Calculated properties

Sc3S2 [R-3m] / SevenNet-l3i5 (machine-learned potential) / second-order elastic constant C44 45.18 GPa / Poisson's ratio (Voigt–Reuss–Hill average) 0.330 / polycrystalline longitudinal sound velocity 6.474 km/s / isotropic aggregate V_S 3.258 km/s / Debye temperature from elastic constants 405.1 K